| formula | symmetry | functional | result |
|---|---|---|---|
| Ba2Pt3Ga | Pmm2 | PET-OMat-S (machine-learned potential) | compression modulus 59 GPa |
| MgHgZn2TeSe3 | Cm | GGA-PBEsol | electron effective mass 0.08 mₑ |
| BaZrF6 | Cmme | SevenNet-l3i5+D3(BJ) (machine-learned potential) | formation energy from the elements -3.89 eV per atom |
| NbZnCu4 intermetallic | No. 216 | r²SCAN+SOC | electronic DOS in a window of about ±0.2 eV centered on the Fermi energy 0.775 states/eV per atom |